Crystal & Space group & System & Functional & Remark & Isotropic part of the ¹¹⁵In hyperfine interaction [MHz] & b(¹¹⁵In) (A∥ = a + 2b) [MHz] \\
\hline
bixbyite In2O3 & Ia-3 & Mg on In's site, charge 0, spin 1/2, on the In site with 6 O at a mean 2.19 Å, about C2 symmetry, nucleus: In with 6 O at 2.12 to 2.23 Å, 2.23 Å from the atom with the most spin, mean of 2 alike & DD-PBE0 on HSE06 geometries & a lower, rearranged state exists; the isotropic part lacks core polarization & -58.5 & -1.53 \\